First-principles data

ωB97X-D3(BJ) gives gaseous Hf(SiH3)(NMe2)3⁺ (doublet, cation of: tris(dimethylamido)(silyl)hafnium) a Hf-Si internuclear distance of 2.782 Å, a shortest central atom–ligand distance d(Hf–N) of 1.990 Å, a longest Hf–N distance from the central atom to a ligand of 2.072 Å, a θ_min(N–Hf–N) of 116 deg, a widest angle at hafnium between two Hf–N bonds of 121 deg and a smallest ∠(N–Hf–Si) of 60 deg.